{"compound": "HfN", "space_group": "P63/mmc", "system": "(10-10) surface, 10.8 Å film", "method": "DFT (PBEsol)", "work function [eV]": 3.81, "expt.": "HfN (Fm-3m): work function 3.7 eV"}
{"compound": "RhPt5", "system": "(100) film, about 10 Å thick", "method": "optB88-vdW", "work function [eV]": 5.69}
{"compound": "PdNi3GeSi(11-20) surface", "space_group": "P3m1", "system": "slab thickness = 7.9 Å", "method": "vdW-DF-cx", "work function [eV]": 5.05}
{"compound": "La2NiS(001) surface", "space_group": "Cmcm", "system": "slab thickness = 6.2 Å", "method": "r2SCAN meta-GGA", "work function [eV]": 2.76}
{"compound": "SrAuBi2(100) surface", "space_group": "P4/nmm", "system": "slab thickness = 7.1 Å", "method": "vdW-DF3-opt1", "work function [eV]": 3.61}
{"compound": "Ti8Al(001) surface", "space_group": "I4/mmm", "system": "slab thickness = 3.9 Å", "method": "HSE03", "work function [eV]": 3.62}
{"compound": "ScHfAg(001) surface", "space_group": "Pnma", "system": "slab thickness = 18.1 Å", "method": "r2SCAN meta-GGA", "work function [eV]": 3.79}
{"compound": "ordered CoGa0.8Al0.2(110) surface", "space_group": "P4/mmm", "system": "slab thickness = 4.0 Å", "method": "DFT (PBEsol)", "work function [eV]": 4.79}
{"compound": "Pd2AgZn6(10-10) surface", "space_group": "P-62m", "system": "slab thickness = 19.2 Å", "method": "r2SCAN+SOC", "work function [eV]": 4.65}
{"compound": "MnFeCoNi(11-20) surface", "space_group": "P3m1", "system": "slab thickness = 3.7 Å", "method": "DFT (PBEsol)", "remark": "doubtful: the cells may differ in a second way, such as a distortion that only some of them made, so their differences needn't come from the stated change", "work function [eV]": 4.14}
{"compound": "ordered Hf0.5Zr0.5Ga(110) surface", "space_group": "I4_1md", "system": "slab thickness = 5.4 Å", "method": "r2SCAN meta-GGA", "work function [eV]": 4.83}
{"compound": "Ba2P(001) surface", "space_group": "Fd-3m", "system": "slab thickness = 13.1 Å", "method": "DFT (PBEsol)", "work function [eV]": 2.32}
{"compound": "MoCo3Al2(101) surface", "space_group": "P4/mmm", "system": "slab thickness = 10.5 Å", "method": "DFT-LDA", "work function [eV]": 4.39}
{"compound": "V3Mo3Si2(10-10) surface", "space_group": "R32", "system": "slab thickness = 3.9 Å", "method": "DFT (PBEsol)", "work function [eV]": 4.23}
{"compound": "CoPt(001) surface", "space_group": "I4_1/amd", "system": "slab thickness = 9.4 Å", "method": "DFT (PBEsol)", "work function [eV]": 5.23}
{"compound": "RuNbO4(110) surface", "space_group": "I4_1md", "system": "slab thickness = 7.2 Å", "method": "r2SCAN meta-GGA", "work function [eV]": 6.16}
{"compound": "FeCoNi(110) surface", "space_group": "P4/mmm", "system": "slab thickness = 6.9 Å", "method": "optPBE-vdW", "work function [eV]": 4.75}
{"compound": "Sc2HfZn6", "space_group": "P6/mmm", "system": "(10-10) surface, 19.3 Å film", "method": "HISS", "work function [eV]": 4.19}
{"compound": "Ni3GeSi", "system": "(11-20) surface slab, thickness ≈ 8 Å, indices referred to the ordered cell, V substituted for the outermost Ge", "method": "DFT (PBEsol)", "work function [eV]": 4.99}
{"compound": "Co2NiSi3", "space_group": "P-3m1", "system": "(11-20) surface, 7.8 Å film", "method": "AM05", "work function [eV]": 4.70}
{"compound": "Co3Al(11-20) surface", "space_group": "P-6m2", "system": "slab thickness = 6.4 Å", "method": "r2SCAN meta-GGA", "work function [eV]": 4.38}
{"compound": "Sc2PdGa3(10-10) surface", "space_group": "P6_3/mmc", "system": "slab thickness = 4.6 Å", "method": "SOGGA", "work function [eV]": 3.51}
{"compound": "PtNi3Cu2Al4(11-20) surface", "space_group": "P3m1", "system": "slab thickness = 6.0 Å", "method": "DFT (PBEsol)", "work function [eV]": 4.73}
{"compound": "MgMnGe", "system": "(100) surface slab, around 8 Å in thickness", "method": "DFT (PBEsol)", "work function [eV]": 4.29}
{"compound": "Hf2Ni4ZnAl(10-10) surface", "space_group": "P-3m1", "system": "slab thickness = 10.5 Å", "method": "r2SCAN meta-GGA", "work function [eV]": 3.83}
{"compound": "VMo(100) surface", "space_group": "P4/nmm", "system": "slab thickness = 12.2 Å", "method": "MS-B86bl", "work function [eV]": 3.77}
{"compound": "ZrRh3Ge2(10-10) surface", "space_group": "P6_3/mmc", "system": "slab thickness = 3.7 Å", "method": "r2SCAN meta-GGA", "work function [eV]": 4.58}
{"compound": "VMo2(001) surface", "space_group": "I4/mmm", "system": "slab thickness = 13.8 Å", "method": "DFT-LDA", "work function [eV]": 4.40}
{"compound": "Ti3GeC", "space_group": "Cmcm", "system": "(110) surface, 12.1 Å film", "method": "DFT-LDA", "work function [eV]": 3.35}
{"compound": "Y5Te", "system": "(110) film, about 13 Å thick, with Lu for the outermost Y", "method": "vdW-DF-cx", "work function [eV]": 2.46}
{"compound": "YbIr", "system": "(110) film, about 12 Å thick, with Pd for the outermost Ir", "method": "DFT (PBEsol)", "remark": "doubtful", "work function [eV]": 3.18}
{"compound": "Sc3ZnAl2", "space_group": "P4/mmm", "system": "(110) surface, 9.3 Å film", "method": "DFT (PBEsol)", "work function [eV]": 3.76}